DFT results

[r2SCAN+rVV10] monoclinic PbSO3 (P2_1/m): calculated band gap = 3.80 eV
[PBE] LuIr2Ge (I41/amd): calculated band gap = 0.00 eV
[HSE06] tetragonal BiF3 (I-4): calculated band gap = 5.67 eV
[HSE06] tetragonal Cu2AlBSe4 (I-4): calculated band gap = 2.64 eV
[DD-r2SCANH with spin-orbit coupling] monoclinic KSbO2 (C2/c): calculated band gap = 4.04 eV
[r2SCAN+U+rVV10] rhombohedral MnTeBr6 (R3): calculated band gap = 2.63 eV
[r2SCAN] monoclinic K3Cu4Co2S6 (C2/m): calculated band gap = 0.00 eV
[PBE0] trigonal KBiF6 (P312): calculated band gap = 6.63 eV